Simulation summary

## monoclinic hafnium oxide in P2_1/c, La replacing Hf next to W replacing Hf, charge -1, spin 1, about C1 symmetry
r2SCAN on HSE06 geometries results
total hafnium spin population: 0.09 electrons
total lanthanum spin population: 0.00 electrons
total oxygen spin population: 0.47 electrons
total tungsten spin population: 1.44 electrons